Calculated properties

Calculations on an unsupported (111) nanosheet comprising 6 cationic layers of orthorhombic Pca21-HfO₂ (polar axis c, with 1 × (OH⁻ added on the positive face and H⁺ added on the negative face), doped with 2 N for O and 1 O vacancy per 45 Å² cell, dopants in the outermost cation layer at the polarization's negative face) with r2SCAN+rVV10 (remark: not checked against measurements; includes a lasting rearrangement of the host) yield a mean number of cations bound to NH of 3, a mean bond length of NH of 2.30 Å, a mean Bader charge of NH of -1.25 e, a ⟨N_cat⟩ of N of 3, an average N bond length of 2.100 Å and an average Bader charge of N of -1.67 e.
With HSE06 on r2SCAN geometries, we obtain for substitutional Cl on the S site at the S-core 30° Shockley partial in ZnS (F4̄3m) (Burgers vector 1/6⟨112⟩, line along ⟨110⟩, glide plane (111), core structure: glide set, unreconstructed, one defect per 15.2 Å of line) (remark: not checked against measurements) a lowest-formation-energy charge state in the dislocation core, E_F at midgap of 1 e and a lowest-formation-energy charge state in the bulk crystal, E_F at midgap of 1 e.
Calculations on oxygen vacancy with incorporated nitrogen near the interface between amorphous La₂O₃ and the amorphous SiO₂ beneath it (in the amorphous La₂O₃, 1.8 Å away from interface 1) with HSE06 (remark: one site in one model; the passivant doesn't stay bonded at the defect; the defect moves or rebonds away from this site; its depth differs with its charge) yield a total spin magnetic moment (q = +5) of 0.00 μ_B, a shortest bond distance from the N atom, to a neighbouring O, charge state +5 of 1.229 Å and an IAO atomic charge of N for the defect in charge state +5 of 0.31 e.
With HSE06, we obtain for the (Zn_Al + Hᵢ) complex in 2H-AlN (charge -1, spin 1/2, about Cs symmetry, nucleus: Al with 4 N at 1.84 to 1.91 Å, 3.9 Å from the atom with the most spin, mean of 2 alike) (remark: this charge is never the stable one; the isotropic part lacks core polarization) a ²⁷Al principal hyperfine constant A_ii (smallest in magnitude) of 34.5 MHz, an intermediate-magnitude principal component of A(²⁷Al) of 34.6 MHz and a largest-magnitude principal component of A(²⁷Al) of 45.1 MHz.
With HSE06, we obtain for the As_Zn defect in ZnMgSe₂ (P4̄m2) (ordered alloy, chemical potentials referenced to the elemental phases) (remark: not checked against measurements) a formation energy for E_F in the middle of the band gap of 3.02 eV, a stable charge state q at midgap E_F of 1 e, a formation energy (charge +2, Fermi level at VBM) of 1.24 eV, a formation energy (charge +1, Fermi level at VBM) of 1.55 eV, a formation energy (charge 0, Fermi level at VBM) of 3.44 eV and a formation energy (charge -1, Fermi level at VBM) of 5.79 eV.
With RPBE on rescaled rev-vdW-DF2 geometries, we obtain for substitutional Sc at the Ta site 4.0 Å below the Al-terminated Al₃Ta(110) surface (remark: the same calculation in rev-vdW-DF2 missed its lab check on pure metals) a substitution energy E_sub (Sc on the Ta site, elemental solid reference states) of -0.03 eV.
With HSE06, we obtain for the Ti_La defect in hexagonal La₂O₃ (P3̄m1) (total magnetization (μB): 1 for q = 0, 0 for q = -1, metastable minimum for q = 0) (remark: the spin is unsure; a lower electronic state was found; such values missed their lab check) a Franck–Condon energy E_FC in final charge state 0, from the ground-state geometry of initial charge state -1 of 1.13 eV and a Franck–Condon energy E_FC in final charge state -1, from the ground-state geometry of initial charge state 0 of 1.46 eV.
With r2SCAN+rVV10//rev-vdW-DF2, we obtain for C–N bond cleavage in chemisorbed CN, leaving C and N adatoms on Rh(100) (remark: the same calculation in rev-vdW-DF2 missed its lab check) an activation energy (E_a) relative to the adsorbed reactant state of 1.72 eV.
Calculations on the (Ag_Zn + Mg_Zn) complex in wurtzite ZnO (P6₃mc) (charge 0, spin 1/2, about C1 symmetry, nucleus: O with 3 Zn at 1.94 to 1.99 Å and 1 Ag at 2.08 Å, 2.08 Å from the atom with the most spin) with HSE06 yield a ¹⁷O isotropic hyperfine coupling constant of -25.0 MHz, an A_dip(¹⁷O) (A∥ = A_iso + 2A_dip) of -27.3 MHz, an oxygen-17 quadrupole coupling constant (QCC) of -2.23 MHz, a quadrupolar asymmetry parameter η_Q of 0.25, a site spin magnetisation (Voronoi-cell integration) of 0.162 electrons and a s-orbital spin population in the atom's PAW sphere of 0.004 electrons.
With harmonic transition-state theory on RPBE//rev-vdW-DF2, we obtain for the reaction Ru(CO)5* → Ru(CO)4* + CO* on Ru(0001) precovered with 5.0 O per nm² (1.59 nm² cell) (remark: may be too fast, as any rise to the separated fragments isn't counted) a log10 of the reactive sticking coefficient at 300 °C, neglecting site blocking by the layer of 0.0.
Calculations on an In atom (neighbours O at 2.10, 2.15, 2.27, 2.29 and 2.38 Å; H at 2.02 Å; nearest metal In at 3.31 Å; 2.02 Å from the defect) at an O vacancy holding one H (charge 0; as H on metal; the missing O was bonded to 2 In and 2 Zn; nearest metals In at 1.6 Å, In at 2.1 Å, Zn at 2.3 Å, Zn at 3.1 Å and Zn at 3.5 Å) in amorphous In-Ga-Zn-O (In:Ga:Zn = 5:1:6) with HSE06 on r2SCAN geometries (remark: not checked against measurements; a learned potential made the glass; it may ionize in a larger cell; this method's Ga and In couplings were 30 to 70% too small in two measured radicals; the isotropic part lacks core polarization; this form is never the stable one in HSE06) yield an isotropic hyperfine interaction with the indium-115 nucleus of 50.1 MHz, a ¹¹⁵In A-tensor principal value (smallest by absolute value) of 44.1 MHz, a principal ¹¹⁵In hyperfine coupling constant of intermediate magnitude of 44.5 MHz and a ¹¹⁵In hyperfine interaction along the principal axis of strongest coupling of 61.7 MHz.
With r2SCAN+rVV10, we obtain for a surface Mo atom (bonded to 10 Mo, and to Zn of the adsorbate; level with the adsorbate-free surface's top heavy atom; one of 3 alike) beside intact adsorbed ZnMe2 on clean Mo(110) surface (surface coverage 0.89 nm⁻²) (remark: at best metastable, as a reacted form is lower) a Mo-Mo bond length (min) of 2.63 Å, a maximum Mo–Mo bond length of 3.16 Å and a bond length between surface Mo and adsorbate Zn of 3.09 Å.
Calculations on the Ba_Hf defect in ZrHfO₄ (P2₁) (ordered alloy) with r2SCAN yield a number of unpaired spins in charge state 0 of 0.0, a number of unpaired spins in charge state -1 of 1 and a number of unpaired spins in charge state -2 of 0.0.
With r2SCAN-D4/SMD//B3LYP-D4, we obtain for aqueous Ge–H oxidation of germanium, modeled as a Ge(GeH₃)F₂-H cluster, with peracetic acid as the oxidant (3 extra explicit H2O, [etchant] = 1 M, multistep oxidation pathway) (remark: this method missed its lab check; ωB97M-V's barriers for Ge and SiGe are far above those from measured etch rates) a maximum Gibbs energy rise from the reactants or any minimum to a later transition state at 25 °C of 68.6 kJ mol⁻¹ and a decadic logarithm of the Eyring–Polanyi rate per bond in s⁻¹ at 25 °C with etchant at 1 mol dm⁻³ of 0.8.
With r2SCAN-D4/SMD//B3LYP-D4 with no outer waters, we obtain for the aqueous conversion of [Sn(H3SiO4)(OH)4(H2O)]⁻ (octahedral, singlet, ligand bound by 1 O, protonated at O ×3) to [Sn(H3SiO4)(OH)4]⁻ (trigonal bipyramidal, singlet, ligand bound by 1 O, protonated at O ×3) (balanced by liquid water; ligand, in any protonation state: silicate) (remark: not checked against measurements) a change in standard Gibbs free energy at 25 °C of 7.8 kJ mol⁻¹.
With r2SCAN+rVV10, we obtain for one C atom on suspended graphene containing a double vacancy with its 4 rim C atoms replaced by N (permeation TS) (remark: changing places with one of the sheet's atoms may be far easier) a highest harmonic normal-mode frequency of the guest with all host atoms fixed of 1048 cm^-1, a wavenumber of the guest's 2nd highest vibration in the harmonic approximation (sheet immobilised) of 821 cm^-1 and a wavenumber of the guest's 3rd highest vibration in the harmonic approximation (sheet immobilized) of 134 cm^-1.